Compound	Space group	System	Theory	Remark	Formation energy [eV]
Mg₃Cd₂HgTe₆	No. 8	neutral tellurium vacancy (V(Te)) (site 3 of 6), 36-atom supercell, referenced to the pure elements	HSE06	-	2.16
Tl₂PbHfS₄	No. 15	neutral thallium vacancy (V(Tl)), 32-atom supercell, referenced to the pure elements	HSE06	doubtful: it includes the strain energy of another functional's geometry	1.53